{"formula": "CsSrPdF6", "sg": "Imma, no. 74", "xc": "HSE06", "sizes of the largest moments within atomic spheres (Pd) [μB]": 0.61}
{"formula": "PdBi4", "sg": "P4/nbm, no. 125", "xc": "r2SCAN+rVV10", "mean Bader basin volume (Pd) [Å³]": 20.4, "mean Bader basin volume (Bi) [Å³]": 29.6}
{"formula": "Zr3Be2B4", "sg": "C2/m, no. 12", "xc": "r²SCAN", "mean Bader basin volume (Zr) [Å³]": 12.7, "mean Bader basin volume (Be) [Å³]": 3.3, "mean Bader basin volume (B) [Å³]": 14.0}
{"formula": "BaRhIn3Sn", "sg": "Pmma, no. 51", "xc": "r²SCAN", "interband ε2 (3 eV)": 13, "interband ε2 (5 eV)": 6.9}